When Y2ZnAl3 (Fmmm) is calculated with r²SCAN, the volume is 20.9 Å³ per atom.
We ran r²SCAN on the Lu$_3$Mg$_2$GaHf$_2$O$_{12}$ (001) surface (I4$_1$/acd, No. 142) (remark: may be polar) and found that its surface energy is 1.56 J/m².
We ran r2SCANh on SrSnTe$_2$ (P$\bar{3}$m1, No. 164) and found that its volume is 35.0 Å³ per atom.
When Sc2Zr7N10 (Cmcm) is calculated with r²SCAN, the shear modulus is 143 GPa and the Young's modulus is 359 GPa.
When CsTi$_{24}$N$_{27}$ (P$\bar{3}$1m, No. 162) is calculated with r²SCAN, the volume is 11.1 Å³ per atom.
We ran r²SCAN on Hf$_2$Co$_3$Al (R$\bar{3}$m, No. 166) and found that its calculated band gap is 0.00 eV.
When LuCuSe$_2$ (C2/m, No. 12) is calculated with r²SCAN, the volume is 22.3 Å³ per atom.
We ran HSE on MgBeSn$_2$P$_4$ (I$\bar{4}$, No. 82) and found that its volume is 22.2 Å³ per atom.
We ran r2SCAN+rVV10 on the YPdSb (20$\bar{2}$3) surface (P6$_3$mc, No. 186) and found that its surface energy is 1.36 J/m².
When monoclinic Ga$_2$S$_3$ is calculated with r²SCAN, the binding energy of a hydrogen-like donor is 51.1 meV, the orbital radius of a hydrogen-like donor is 15.6 Å and the static permittivity that screens a point charge is 9.0.
When RaCO3 (Pbcm) is calculated with HSE, the calculated least direct gap is 6.14 eV.
When the Ra(NO$_3$)$_2$ (111) surface (Pa$\bar{3}$, No. 205) is calculated with r2SCAN+rVV10, the surface energy is 0.33 J/m².
When Ca$_5$La$_6$PdGa$_{18}$O$_6$S$_{36}$ (P1, No. 1) is calculated with HSE, the calculated band gap is 2.28 eV.
We ran HSE on BeAl$_2$SiN$_4$ (I$\bar{4}$, No. 82) and found that its calculated band gap is 4.68 eV.
We ran r²SCAN on the V$_4$Pt$_2$C$_3$ (0001) surface (P$\bar{3}$m1, No. 164) and found that its work function is 4.73 eV.
We ran r²SCAN on Co2V2O7 (P21/c) and found that its formation energy is -2.08 eV per atom.
We ran r²SCAN on In2SeS2 (R3m) and found that its density is 4.75 g/cm³, its energy above competing phases is 20 meV/atom and its cohesive energy is 3.37 eV/atom.
We ran r²SCAN on TaSbO$_5$ (P2$_1$/c, No. 14) (remark: no self-trapped carrier was found) and found that its electron self-trapping energy is 0.00 eV.
We ran the study of a defect (r2SCAN, against HSE06's band edges) on Ni on Cu's site in NaCuBeSnS4 (I-4) and found that its defect's formation energy in mid-gap, under the growth that favours it is 0.56 eV.
We ran r²SCAN on Fe$_4$Ir$_3$Al (P2$_1$/m, No. 11) and found that its largest atomic moment is 3.30 μB, its magnetisation is 1.55 T, its size of the spin polarisation at Fermi level is 22 % and its lead of parallel spins over the best other order is 33 meV per magnetic atom.
When KAc$_3$GeTe$_3$ (I4$_1$32, No. 214) is calculated with DD-RSH-CAM with r2SCAN's spin-orbit coupling, the calculated band gap is 0.76 eV.
We ran r²SCAN on PdAs$_2$ (Pa$\bar{3}$, No. 205) and found that its bulk modulus is 122 GPa.
We ran HSE06+D3 on Al$_2$S$_3$ (Cc, No. 9) and found that its volume is 20.6 Å³ per atom.
We ran r²SCAN on Mg$_2$Si$_2$AsP$_3$ (C2, No. 5) and found that its volume is 21.4 Å³ per atom.